{"compound": "monoclinic Pb2ZrGeN4", "space_group": "Cm", "system": "20 GPa", "method": "hybrid DFT (HSE06)", "theoretical energy gap [eV]": 1.91}